Task: estimate the PBEsol result for CuPt-type In0.5Al0.5P (under biaxial strain of -3% in the (0001) plane) (remark: without LO-TO splitting).
Answer: highest optical phonon frequency at Γ 428 1/cm

Task: estimate the HSE06 result for tetragonal IrCoLuGe2 (space group No. 119) (under biaxial strain of +1.5% in the (001) plane) (remark: without LO-TO splitting).
Answer: highest optical phonon frequency at Γ 306 1/cm

Task: estimate the PBEsol result for rhombohedral CdAuNiSr (space group No. 160) (remark: without LO-TO splitting).
Answer: highest optical phonon frequency at Γ 197 1/cm

Q: What does r2SCAN give for monoclinic TiCs2F4Cl2 (space group No. 12) (external pressure of 3 GPa) (remark: without LO-TO splitting)?
A: The highest optical phonon frequency at Γ is 591 1/cm.

Q: What does PBEsol give for RbK2H2F (space group I4/mmm) (+0.75% biaxial strain in the (001) plane) (remark: without LO-TO splitting)?
A: The highest optical phonon frequency at Γ is 743 1/cm.

Task: estimate the PBEsol result for monoclinic ScYO4 (space group No. 8) (external pressure of 9 GPa) (remark: without LO-TO splitting).
Answer: highest optical phonon frequency at Γ 936 1/cm

Task: estimate the MACE-MPA-0 (machine-learned potential) result for rhombohedral HfY2MgO6 (space group No. 148) (remark: without LO-TO splitting).
Answer: highest optical phonon frequency at Γ 654 1/cm

Q: What does PBEsol give for Cd3Hg3S4Se2 (space group P3m1) (remark: without LO-TO splitting)?
A: The highest optical phonon frequency at Γ is 285 1/cm.

Q: What does PBEsol give for orthorhombic PbSr2O4 (space group No. 55) (remark: without LO-TO splitting)?
A: The highest optical phonon frequency at Γ is 514 1/cm.

Q: What does r2SCAN give for orthorhombic TiGeO4 (space group No. 65) (external pressure of 15 GPa) (remark: without LO-TO splitting)?
A: The highest optical phonon frequency at Γ is 896 1/cm.

Task: estimate the r2SCAN result for CaAg2GaGe (space group I4mm) (on the lattice of SrAg2GaGe) (remark: without LO-TO splitting).
Answer: highest optical phonon frequency at Γ 216 1/cm

Q: What does r2SCAN give for monoclinic IrN2 (space group No. 14) (under uniaxial strain of +0.75% in the [100] direction) (remark: without LO-TO splitting)?
A: The highest optical phonon frequency at Γ is 871 1/cm.

Q: What does MACE-MPA-0 (machine-learned potential) give for tetragonal Li2SrSiTe4 (space group No. 121) (remark: without LO-TO splitting)?
A: The highest optical phonon frequency at Γ is 320 1/cm.

Task: estimate the PBEsol result for monoclinic BiAcRb2S4 (space group No. 10) (external pressure of 4 GPa) (remark: without LO-TO splitting).
Answer: highest optical phonon frequency at Γ 271 1/cm

Task: estimate the PBEsol result for GaTa2C MAX phase ([1-100] axis strained by +2.4%, remaining dimensions unchanged) (remark: without LO-TO splitting).
Answer: highest optical phonon frequency at Γ 681 1/cm

Task: estimate the PBEsol result for NiPt (space group R-3m) (+2.25% biaxial strain in the (10-10) plane, other dimensions held) (remark: without LO-TO splitting).
Answer: highest optical phonon frequency at Γ 227 1/cm

Q: What does rigid-ion Morse (force field) give for ilmenite-type SnZnO3 (space group No. 148) ([0001] axis strained by +3.6%, remaining dimensions unchanged) (remark: without LO-TO splitting)?
A: The highest optical phonon frequency at Γ is 726 1/cm.

Q: What does HSE06 give for orthorhombic W2TaNbSi2 (space group No. 42) (remark: without LO-TO splitting)?
A: The highest optical phonon frequency at Γ is 477 1/cm.

Task: estimate the PET-OMat-S (machine-learned potential) result for rhombohedral MoCr3Nb2 (space group No. 166) (ε_biax = +1% in the (0001) plane, all other strains zero) (remark: without LO-TO splitting).
Answer: highest optical phonon frequency at Γ 363 1/cm

Q: What does HSE06 give for trigonal TiLiTe2 (space group No. 164) (in the LiScTe2 lattice) (remark: without LO-TO splitting)?
A: The highest optical phonon frequency at Γ is 269 1/cm.

Task: estimate the r²SCAN+rVV10 result for hexagonal PbMgS2 (space group No. 186) (remark: without LO-TO splitting).
Answer: highest optical phonon frequency at Γ 401 1/cm

Q: What does r2SCAN give for cubic TaAg3Te4 (space group No. 215) (remark: without LO-TO splitting)?
A: The highest optical phonon frequency at Γ is 199 1/cm.

Q: What does HSE06 give for tetragonal Ga2ZnIr3 (space group No. 123) (remark: without LO-TO splitting)?
A: The highest optical phonon frequency at Γ is 262 1/cm.

Task: estimate the MACE-MPA-0 (machine-learned potential) result for LaPdSi (space group P-6m2) (remark: without LO-TO splitting).
Answer: highest optical phonon frequency at Γ 249 1/cm